Computed values

1. Ta3W (R-3m, #166): vdW-DF-C09 density of states within about 0.4 eV of the Fermi energy 1.055 states/eV per atom
2. MgZn3O4 (Cmmm), Cd substituting for Zn (site 2 of 2), 1 in 12: PBEsol energy of substitution 1.21 eV
3. LiNd2O3H (Immm): HISS largest atomic spin magnetic moment 2.889 Bohr magnetons
4. CoIrSi4 (P4/mmm, #123), substitutional Pt impurity at the Ir site (Pt_Ir), 1/4 substitution: r2SCAN unit-cell edge length a 3.809 Å, c 5.734 Å, mean distance between the dopant and its 8 nearest neighbours 2.489 Å, change in average atomic volume 0.518 %
5. K2CdGeSe4 (I-42m), (001) surface, 10.2 Å film: PET-MAD-S 1.6 (machine-learned potential) surface energy per unit area 0.75 J m-2
6. W2AlInO8 (C2/c, #15): rSCAN (remark: doubtful: it includes the strain energy of another functional's geometry) ΔH_f -2.30 eV atom⁻¹
7. ε-dititanium nitride (P4_2/mnm, #136), substitutional vanadium impurity at the Ti site, dopant: V, 12.5%: HSE12 density of states within about 0.4 eV of the Fermi energy 0.313 states/eV per atom
8. (010) ZrTiGe2O8 surface (Cmm2, #35), 9.8 Å slab: PBEsol electron affinity 5.85 eV
9. (110) zircon-type scandium orthovanadate surface, 12.0 Å slab: HSE06 electron affinity 4.72 eV
10. Mg4Al2Ta2SeN7 (Cc), middle pair: r2SCAN binding energy E_b of the defect pair (negative for attraction) -0.612 eV
11. (110) Ra2LaOsO6 surface (Fm-3m, #225), 9.1 Å slab: PBEsol (remark: not the ground state; doubtful) electron work function 3.00 eV
12. Hf2S2SeTe (P1, #1), neutral vacant Se site (Va_Se) (site 2 of 2), 24-atom simulation cell: HSE12 density of states within about 0.4 eV of the Fermi energy 0.218 states/eV per atom
13. RbClF (I4/mmm, #139): HSE06 computed E_g^dir 4.933 eV
14. Fe2P2O7 (C2/m), (010) surface, 12.0 Å film: r2SCAN average distance from each atom to its closest neighbor 1.621 Å, film thickness t from the outermost nuclear positions 10.72 Å, minimum nearest-neighbour distance 1.513 Å
15. Zr2InAl (I-4m2): PBEsol (remark: without LO-TO splitting) highest phonon wavenumber at q = 0 (without LO–TO splitting) 274 cm⁻¹
16. Au4CuSn3 (P-6m2), neutral Cu-on-Sn antisite (site 1 of 2), 32-atom cell: r2SCAN mean outward displacement of first-shell atoms from the defect site -0.281 Å, maximum host-atom displacement 0.715 Å
17. CdHg2STe2 (Cmc21), (100) surface, 13.3 Å film: PBEsol electron affinity 4.45 eV
18. InGa2AlAs4 (I-4, #82), neutral In self-interstitial (In_i), 40-atom simulation cell: HSE06 computed max. energy gap near E_F 1.026 eV, computed HOMO-LUMO energy gap ΔE_HL 0.000 eV
19. In2MnZnF6 (Fm-3m, #225), substitutional Fe impurity at the Mn site (Fe_Mn), 1/4 substitution: r²SCAN+rVV10 total magnetic moment per cell 19 Bohr magnetons, largest atomic spin magnetic moment 4.410 Bohr magnetons
20. LiTlCl4 (C2/m, #12): LDA computed E_g^dir 2.020 eV
21. SnGeSi4N8 (Pm, #6): PBEsol+D3 volume 11.7 A^3/atom
22. LaNb2Al4 (I4/mmm), (100) surface, 3.5 Å film: HSE03 electron work function 4.36 eV
23. BaAgSn (P4/nmm, #129): optB88-vdW density of states within about 0.4 eV of the Fermi energy 0.684 states/eV per atom
24. (11-20) NiAgAl3 surface (R3m, #160), 5.7 Å slab: HSE06 density of states within about 0.2 eV of the Fermi energy 0.393 states/eV per atom